Formula, System, Method, Work function Φ [eV]
L21-TiNi₂Al, "(110) surface plane, 6.3 Å film", DFT (LDA), 4.43